Computed values

compound	system	theory	shortest Ru-Al bond distance [Å]	largest bonded Ru–Al distance [Å]	shortest Ru–Ru bond length [Å]	max. Ru-Ru bond distance [Å]	d_min(Ru_surf–C_ads) [Å]	length of the longest ruthenium–carbon bond to the adsorbed species [Å]
clean (110)-oriented RuAl surface	surface Ru atom (bonded to 6 Al and 4 Ru, and to 2 C of the adsorbate; 0.2 Å above the adsorbate-free surface's top heavy atom) beside intact adsorbed C2H4, coverage 1.00 per nm²	r²SCAN+rVV10	2.58	2.72	2.88	3.11	2.15	2.25